DFT results

compound	symmetry	system	method	remark	result
PbCdS2	Pmn21	-	PET-MAD-S 1.6 (machine-learned potential)	-	energy of formation -0.67 eV/atom
Ca3Ag3SbP2	P-62m	-	PBEsol	-	energy of formation -0.76 eV/atom
wurtzite ZnS (11-20) surface	-	film thickness 5.7 Å	PBEsol	-	surface energy 0.52 J/m2
Y3ScGaInN6	Cm	-	PET-MAD-S 1.6 (machine-learned potential)	-	elastic Debye temperature 415.3 K
Ga2Al2P3As	Cm	(010) surface, 9.8 Å film	RPBE	-	calculated smallest direct gap 1.873 eV
Cd3S2Se (010) surface	Imm2	film thickness 18.8 Å	r2SCAN	-	mean distance to the nearest neighbour 2.537 Å; distance between the film's outermost nuclei 17.22 Å; shortest distance between two atoms 2.472 Å
ordered Sn0.5Ge0.5Se2	P2/m	two-dimensional structure, layer number N = 1	r²SCAN+rVV10	doubtful: it includes the strain energy of another functional's geometry	energy of formation -0.22 eV/atom
GaP	-	point defect Ga(i)^0, cell size N_atoms = 32	PBEsol	-	largest shift of a host atom 0.103 Å
SnGe5N8	Pm	-	revPBE	doubtful: it includes the strain energy of another functional's geometry	energy of mixing from Sn3N4 and Ge3N4 in the P63/m structure 33.65 meV/atom
ScInGa2O6	P-3m1	-	PBEsol	-	hole mass (harmonic mean over directions) 2.278 m_e; shear modulus (Hill average) 80.38 GPa; Young's modulus (Hill average) 211.5 GPa; elastic constant C11 294.8 GPa; elastic constant C12 157.4 GPa
SrFeCO2	P4/mmm	-	PBEsol	-	lattice constant a 3.975 Å; lattice constant c 3.603 Å
Au3CuSn4 (100) surface	C2/m	film thickness 5.4 Å	PBEsol	-	surface energy 1.01 J/m2
YScAlN3	P3m1	Zn substituting for Al, 1 in 4	PBEsol	doubtful: the moment doesn't fit the electron count, so bands are partly filled on this k-mesh	net spin moment of the cell 0.643 μB; largest spin moment on one atom 0.061 μB
Ag2SeO4	Fddd	-	B3LYP	-	calculated band gap 2.37 eV
Mo3CrN4	P-3m1	point defect O(i)^0, cell size N_atoms = 32	r²SCAN+rVV10	-	density of states within about 0.4 eV of the Fermi level 0.385 states/eV per atom; spin polarisation near the Fermi level 6.10 %; net spin moment of the cell 5.349 μB; largest spin moment on one atom 2.139 μB
MgCo4O8	R3m	-	PBEsol	-	largest spin moment on one atom 2.538 μB
Hf4Ti2C3N3	C2/m	-	PET-OMat-S (machine-learned potential)	-	shear modulus (Hill average) 161.8 GPa; Young's modulus (Hill average) 396.2 GPa
half-Heusler ZrPtSn	-	point defect Pb(Sn), 1 out of 16	r2SCAN	-	lattice constant a 6.383 Å; mean distance from the doped site to its 4 nearest neighbours 2.814 Å; change in volume per atom 0.250 %
full-Heusler Ru2TiSn (110) surface	-	film thickness 8.8 Å	r²SCAN+rVV10	-	work function 4.40 eV
Ta2Mo2SSe7	P3m1	-	r²SCAN+D3(BJ)	-	density of states within about 0.4 eV of the Fermi level 0.342 states/eV per atom
In3Ga2P2As3	R3m	(11-20) surface, 8.2 Å film	PBEsol	-	surface energy 0.57 J/m2
2H-AlP (11-20) surface	-	film thickness 11.7 Å	PBE+rVV10L	-	electron affinity 3.94 eV
ordered NiGe0.5Si0.5	Pmn21	-	MACE-MPA-0 (machine-learned potential)	without LO-TO splitting	top optical phonon 355 cm-1
Mo2WAl	Imm2	-	PBE	-	density of states within about 0.4 eV of the Fermi level 0.706 states/eV per atom; energy of mixing from Mo3Al and W3Al in the Immm structure -9.618 meV/atom; highest zone-centre vibration of the computed cell 357.7 cm⁻¹
AsSbSe2Te	R3m	two-dimensional structure, layer number N = 1	PBE+D3(BJ)	-	mean distance to the nearest neighbour 2.772 Å; height between the outermost atoms 6.970 Å; lattice constant a 3.955 Å
HfZrTiN3	P3m1	point defect V(Zr)^0, cell size N_atoms = 24	PBE	-	density of states within about 0.4 eV of the Fermi level 0.313 states/eV per atom
CsCd4As3	R-3m	(11-20) surface, 11.2 Å film	PBEsol	-	surface energy 0.39 J/m2
ordered Ge0.5Si0.5O2 (100) surface	Cmmm	film thickness 6.1 Å	TPSS	-	electron affinity 4.65 eV
hexagonal close-packed Y (10-10) surface	-	film thickness 12.5 Å	r²SCAN+rVV10	-	density of states within about 0.2 eV of the Fermi level 1.714 states/eV per atom
TiTaSi2 (100) surface	Immm	film thickness 5.4 Å	LDA	doubtful: it includes the strain energy of another functional's geometry	surface energy 2.44 J/m2
Fe2CoPd (110) surface	P4/mmm	film thickness 7.8 Å	EAM (force field)	-	surface energy 1.74 J/m2
Ti2CN	R-3m	point defect P(N), doped with 25% phosphorus	MS2	-	density of states within about 0.4 eV of the Fermi level 0.329 states/eV per atom